Within r²SCAN, hexagonal U2N3(0001) surface (17.0 Å film) is found to have an average DOS within approximately ±0.2 eV of the Fermi level of 0.632 states/eV per atom, a spin polarization around the Fermi energy of 100 % and a maximum site-projected spin moment of 1.283 μB.
Fe3Pt2Ni (space group C2/m) was studied in HSE, where its average DOS within approximately ±0.2 eV of the Fermi level equals 0.297 states/eV per atom, its spin polarization around the Fermi energy equals -23.54 % and its maximum site-projected spin moment equals 3.489 μB.